Calculated properties

Within DFT-PBEsol, åkermanite-type Sr₂CuSi₂O₇ is found to have a largest atomic spin magnetic moment of 0.622 μB.
spinel Ni₂GeO₄ was studied in MGGAC, where its largest atomic spin magnetic moment equals 1.708 μB. Measurements on it find an ordered moment of 2.2 μB (cubic, for Ni, 4.2 K).
Within DFT-HSE06, a neutral missing Ga atom (VGa) in indium gallium antimonide In₂GaSb₃ (Cm, No. 8) (supercell size: 30 atoms) is found to have a largest atomic spin magnetic moment of 0.110 μB.
a (010)-oriented CsVSSe₂ surface (P1̄, No. 2) (t_film = 19.7 Å) was studied in DFT-HSE06, where its largest atomic spin magnetic moment equals 1.530 μB.
Within r²SCAN+rVV10, FeOBr (P2/c, No. 13) is found to have a largest atomic spin magnetic moment of 3.932 μB.
Within DFT-PBEsol, the (11-20) surface of InZnVF6 (P312) (10.7 Å film) is found to have a largest atomic spin magnetic moment of 1.616 μB.
Within HSE06+D3, a sheet of VOF₂ (Imm2, No. 44) (3 ML) is found to have a largest atomic spin magnetic moment of 1.079 μB.
Within HSEsol, a (100)-oriented surface of copper tantalum oxide CuTa₂O₆ (P1̄, No. 2) (t_film = 3.6 Å) (remark: not the ground state) is found to have a largest atomic spin magnetic moment of 0.755 μB.
A neutral H interstitial in BaSrSe2O6 (R-3) (30-atom cell) was studied in SOGGA11 (remark: doubtful: differences from other cells or methods may come from unequal k-meshes, smearings or other settings), where its largest atomic spin magnetic moment equals 0.307 μB.
a (110)-oriented Gd₂Ge₂O₇ surface (C2/m, No. 12) (t_film = 5.5 Å) was studied in r²SCAN+SOC, where its largest atomic spin magnetic moment equals 6.729 μB and its largest single-atom μ_orb (magnitude) equals 0.005 μB.
The (110) surface of Ca2Ru3O8 (C2/m) (14.9 Å film) was studied in HSE03, where its largest atomic spin magnetic moment equals 1.330 μB.
Within LMBJ, CaFeSbO5 (C2/c) is found to have a largest atomic spin magnetic moment of 4.089 μB.
A (112̄0)-oriented surface of uranium vanadium oxide UV₂O₆ (P3̄1m, No. 162) (t_film = 4.9 Å) was studied in PBEsol+SOC, where its largest atomic spin magnetic moment equals 0.183 μB and its largest single-atom μ_orb (magnitude) equals 0.116 μB.
Within DFT-PBEsol, a (001)-oriented surface of samarium rhodium oxide SmRhO₃ (Pnma, No. 62) (t_film = 8.0 Å) is found to have a largest atomic spin magnetic moment of 5.060 μB.
Within HSE12, Bi substituting for Ca in orthorhombic CaVO3 (Pnma) (1 in 8) is found to have a largest atomic spin magnetic moment of 1.071 μB.
Within DFT-r2SCAN, a Mo atom occupying an Al lattice site (MoAl) in aluminum oxide Al₂O₃ (Pbcn, No. 60) (with 12.5% molybdenum) (remark: doubtful: differences from other cells or methods may come from unequal k-meshes, smearings or other settings) is found to have a largest atomic spin magnetic moment of 1.855 μB.
A neutral missing Cl atom (VCl) in Cs₂HfF₄Cl₂ (C2/m, No. 12) (supercell size: 36 atoms) was studied in TM (remark: doubtful: differences from other cells or methods may come from unequal k-meshes, smearings or other settings), where its largest atomic spin magnetic moment equals 0.296 μB.
Within r²SCAN+rVV10, a (110)-oriented surface of manganese bismuth oxide MnBiO₄ (I4₁/amd, No. 141) (t_film = 5.1 Å) is found to have a largest atomic spin magnetic moment of 1.519 μB.
Within DFT-r2SCAN, a Ge atom occupying an O lattice site (GeO) (next to 1 Zr) in K2NiF4-type Ba₂ZrO₄ (on 1 of 20 sublattice sites) (remark: doubtful) is found to have a largest atomic spin magnetic moment of 0.892 μB.
Within r²SCAN+rVV10, a (001)-oriented surface of copper manganese bismuth selenide CuMnBiSe₃ (P2₁/m, No. 11) (t_film = 16.5 Å) (remark: not the ground state) is found to have a largest atomic spin magnetic moment of 4.493 μB.
the sodium strontium copper fluoride NaSrCuF₆ (P312, No. 149) was studied in DFT-PBEsol, where its largest atomic spin magnetic moment equals 1.133 μB.
intermetallic Pd₃NiCu₂ (P4/mmm, No. 123) was studied in HSEsol, where its largest atomic spin magnetic moment equals 1.257 μB.
Within EV93, the silver cobalt chloride AgCoCl₃ (Cmc2₁, No. 36) (remark: not the ground state) is found to have a largest atomic spin magnetic moment of 2.518 μB.
A (001)-oriented surface of vanadium aluminum germanide V₈AlGe₂ (C2/m, No. 12) (t_film = 11.2 Å) was studied in DFT-r2SCAN (remark: doubtful), where its largest atomic spin magnetic moment equals 2.373 μB.
Within DFT-HSE06, a Se atom occupying an Ag lattice site (SeAg) in orthorhombic AgCNS (on 1 of 8 sublattice sites) (remark: doubtful: the result may have an error that comes from the set-up or the analysis) is found to have a largest atomic spin magnetic moment of 0.201 μB.
As substituting for O (site 2 of 2) in BeH2O2 (P212121) (1 in 16) was studied in r²SCAN+D3(BJ)-ATM (remark: doubtful: the result may have an error that comes from the set-up or the analysis), where its largest atomic spin magnetic moment equals 0.093 μB.
A neutral W antisite on the Na site (WNa) (site 2 of 3) in sodium lithium tungsten oxide Na₃LiWO₅ (P1̄, No. 2) (supercell size: 40 atoms) was studied in DFT-r2SCAN (remark: doubtful: differences from other cells or methods may come from unequal k-meshes, smearings or other settings), where its largest atomic spin magnetic moment equals 0.980 μB.
Within DFT-PBEsol, Mo substituting for Ni in NiAl2O4 (Fd-3m) (1 in 4) (remark: doubtful: differences from other cells or methods may come from unequal k-meshes, smearings or other settings) is found to have a largest atomic spin magnetic moment of 1.252 μB.
Within HLE17, a (112̄0)-oriented surface of strontium ruthenium iron oxide SrRuFeO₆ (P312, No. 149) (t_film = 7.6 Å) is found to have a largest atomic spin magnetic moment of 3.102 μB.
Within HSE03, a sheet of vanadium palladium telluride VPdTe₄ (Cm, No. 8) (2 ML) is found to have a largest atomic spin magnetic moment of 1.647 μB.
Within DFT-HSE06, a (001)-oriented surface of cesium vanadium selenide CsVSe₂ (C2/c, No. 15) (t_film = 8.0 Å) is found to have a largest atomic spin magnetic moment of 1.988 μB.
A neutral H interstitial (Hᵢ) in vanadium fluoride VF₃ (Pm3̄m, No. 221) (supercell size: 32 atoms) was studied in DFT-r2SCAN, where its largest atomic spin magnetic moment equals 1.659 μB.